Calculated properties

When ZrSi3C2Ge2 in P3m1 is calculated with MACE-MPA-0 (machine-learned potential) (remark: doubtful: it relaxed to a cell whose proportions differ from the given one's by over 8%), the volume per atom is 15.4 Å^3/atom.

When ScAlBN3 in Cmcm is calculated with rev-vdW-DF2, the volume per atom is 9.9 Å^3/atom.

We ran PET-OMat-S (machine-learned potential) on GaB3P4 in P-43m and found that its volume per atom is 13.8 Å^3/atom.

We ran r2SCAN+rVV10 on ZrHf5N6 in C2/m and found that its volume per atom is 11.5 Å^3/atom.

When Al2SeS in P3m1 (+1.5% biaxial strain in the (0001) plane) is calculated with PET-OMAD-S+D3(BJ) (machine-learned potential), the volume per atom is 22.3 Å^3/atom.

When Ga3PAs2 in I-4m2 is calculated with DFT-PBEsol, the volume per atom is 22.2 Å^3/atom.

When TiNiSi4 in Amm2 (pressure: 4 GPa) is calculated with DFT-PBE, the volume per atom is 13.1 Å^3/atom.

We ran GFN1-xTB (tight binding) on SnSi3C2Ge2 in Cm ((010) in-plane biaxial strain of +0.5%) and found that its volume per atom is 16.2 Å^3/atom.

When Ge2Si in I-4m2 is calculated with DFT (r2SCAN), the volume per atom is 21.8 Å^3/atom.

We ran DFT (LDA) on Al2NP in R3m (-1.5% biaxial strain in the (0001) plane) and found that its volume per atom is 14.4 Å^3/atom.

When MgCuPI in Pmm2 is calculated with DFT-PBE, the volume per atom is 26.3 Å^3/atom.

When CoNiSi4 in P4/mmm ((001) in-plane biaxial strain of +0.5%) is calculated with GFN1-xTB (tight binding), the volume per atom is 14.2 Å^3/atom.

When SrPbTi2O6 in P4/mmm ((001) in-plane biaxial strain of +0.5%) is calculated with MACE-MPA-0 (machine-learned potential), the volume per atom is 12.5 Å^3/atom.

We ran DFT-PBE on CrAu4 in I4/m and found that its volume per atom is 17.4 Å^3/atom.

We ran DFT-PBE on In2GaAlSb4 in P3m1 (-3.6% biaxial strain in the (11-20) plane) and found that its volume per atom is 31.8 Å^3/atom.

When scheelite SrWO4 in I41/a (pressure: 4 GPa) is calculated with DFT-PBE, the volume per atom is 14.4 Å^3/atom.